Crystal, Case, Theory, Remark, ΔE_elec (doublet − quartet) [eV]
gaseous Cr(CO)4(NCMe)⁺, "quartet, cation of: (acetonitrile)tetracarbonylchromium", r2SCAN-D4//ωB97X-D3(BJ), a ground state's spin is unsure, -0.05